DFT results

At the HSE06 ΔSCF on r²SCAN+rVV10 geometries level, a C atom (in C3H6O2; bonded to 2 O and C, and to C of the surface) of reacted EtCOOH (turned into C4H9O2 (with CH3 from the slab, on Si)) on α-cristobalite SiO2 (101) with a trimethylsiloxy grafting density of 2.4 nm⁻² and a surface OH density of 2.4 nm⁻² (areal coverage of 0.61 per square nanometer) (remark: not checked against measurements; one of several forms of this termination; other products may be lower) shows a core-level C 1s binding-energy shift (relative to C bonded to 2 O and C in gaseous EtCOOH) of -2.49 eV.